Simulation summary

According to r²SCAN, an extra Pb atom in organosilicate glass (SiCOH) with CH₂ as a quarter of its bridges (charge 0, mean over cells) (remark: not checked against measurements; the glass is a bond-switching model; a lower path may be missing) has an activation barrier for moving 10 Å from the ground-state site of 1.95 eV.
According to r²SCAN, iridium interstitial in amorphous LaAlO₃ (charge +1, mean over cells) (remark: not checked against measurements; a learned potential made the glass; an electronic state is unsure; a saddle is unconfirmed) has an activation barrier for moving 10 Å from the ground-state site of 3.23 eV.